DFT results

PBE0-D3(BJ) gives gaseous ReCp(vtms)(CO)2 (vtms: vinyltrimethylsilane) a shortest Re–C bond distance between the central atom and a ligand of 1.884 angstrom, a maximum Re-C distance between the central atom and its ligands of 2.338 angstrom, a central Re atomic charge from intrinsic atomic orbitals of 0.67 e and a QTAIM charge on the central Re of 1.22 e.

PBE0-D3(BJ) predicts that gaseous Re(CO)5 has a shortest Re–C bond distance between the central atom and a ligand of 1.908 angstrom, a maximum Re-C distance between the central atom and its ligands of 1.990 angstrom, a central Re atomic charge from intrinsic atomic orbitals of 0.42 e and a QTAIM charge on the central Re of 1.19 e.

ωB97X-D3(BJ) predicts that gaseous ReMe3⁻ (quartet, anion of: trimethylrhenium) has a minimum Re–C distance between central atom and ligand of 2.119 angstrom, a maximum Re–C distance (central atom to ligand) of 2.186 angstrom, a smallest C–Re–C valence angle of 83 ° and a largest carbon–rhenium–carbon bond angle of 141 °.

PBE0-D3(BJ) gives gaseous ReCp(CO)2(PH3) a shortest Re–C bond distance between the central atom and a ligand of 1.895 angstrom, a maximum Re-C distance between the central atom and its ligands of 2.305 angstrom, a Re-L bond length (L bound through P) of 2.298 angstrom, a central Re atomic charge from intrinsic atomic orbitals of 0.40 e and a QTAIM charge on the central Re of 1.01 e.